formula & space group & case & method & remark & γ_surf [J m-2] \\
\hline
TiWAs2 & P-6m2 & (21-30) surface & PBEsol & - & 2.07 \\
alpha-AgMgSb(0 0 1) surface & - & - & r²SCAN & - & 0.50 \\
Ba3O6Te(1 -2 0) surface & P-1 & - & r²SCAN & - & 0.92 \\
CsCuGeTe3(1 0 0) surface & P4cc & - & r²SCAN & - & 0.13 \\
delafossite AgCoO2 & R-3m & (01-15) surface, no spin & r²SCAN+U & - & 1.61 \\
AlHf6N4(01-15) surface & R-3m & - & PBEsol & - & 2.15 \\
Br3I3NbTl(21-31) surface & R3 & - & r²SCAN+rVV10 & - & 0.18 \\
AlGaSb4Te5Zn6(1 0 0) surface & P21 & - & r²SCAN+rVV10 & - & 0.49 \\
C2S2Si3(1 0 1) surface & P-4m2 & - & r²SCAN+D4 & may be polar & 1.87 \\
CdCs4HgSn2(0 0 1) surface & P-1 & - & r²SCAN+rVV10 & - & 0.20 \\
As3Cd3Hg3Se12SnTl(02-21) surface & R3 & - & r²SCAN+rVV10 & - & 0.45 \\
Al6O12Te(2 0 1) surface & C2/m & - & r²SCAN & - & 1.19 \\